DFT results

Task: estimate the LDA result for ordered SnS1.2Te0.8 in P3m1, no. 156.
Answer: electronic density of states near the Fermi level (within about 0.4 eV) 0.326 states/eV per atom

Task: estimate the BEEF-vdW result for RhCo4 in I4/m, no. 87.
Answer: net spin moment 1.52 Bohr magnetons per atom